First-principles data

* TaW7 (space group C2/m), -2.25% biaxial strain in the (001) plane: PET-MAD-S 1.6 (machine-learned potential) atomic volume 15.8 Å³/atom